Calculated properties

## TiN (space group Fm-3m), (100) cleavage with V replacing Ti atoms at the fracture plane, areal density of V 2.79 per nm² (1 every 4 planar primitive cells), neutral cell, cut across a 2.12 Å interlayer gap, mixed Ti/N termination on each face
DFT-r2SCAN results
remark: not checked against measurements
change in relaxed work of separation per V atom (bulk-to-surface segregation energy, negative if embrittling): 0.14 eV
relative change in relaxed W_sep vs. the pure crystal: 2.1 %
relaxed cleavage energy (sum over both faces): 3.02 J m-2